1. Ti₂NbAl₃(112̄0) surface in P3̄m1, No. 164, slab thickness = 6.8 Å: BEEF-vdW E_vac − E_F 4.51 eV
2. Ti₂Sn₂SSe₇ in Cm, No. 8, 2D form, 2 monolayers: DFT-r2SCAN E_vac − E_F 6.02 eV
3. Hf2Mn3Ge in P63/mmc, (10-10) surface, 8.5 Å film: DFT-HSE06 (remark: doubtful: the result may owe much to the strain of another method's geometry) E_vac − E_F 3.87 eV
4. FePd2Au in P4/mmm, (110) surface, 3.9 Å film: DFT-HSE06 E_vac − E_F 4.95 eV
5. Ta₄MoCr(110) surface in P4/mmm, No. 123, slab thickness = 6.7 Å: r2SCAN+rVV10 E_vac − E_F 4.81 eV
6. Ba₃Ga₂(110) surface in C2/c, No. 15, slab thickness = 6.1 Å: r2SCAN+SOC E_vac − E_F 2.21 eV
7. ScCu2Si in Cmcm, (001) surface, 12.6 Å film: DFT-HSE06 E_vac − E_F 3.85 eV
8. TiCoSn(010) surface in Pnma, No. 62, slab thickness = 8.1 Å: optPBE-vdW E_vac − E_F 4.28 eV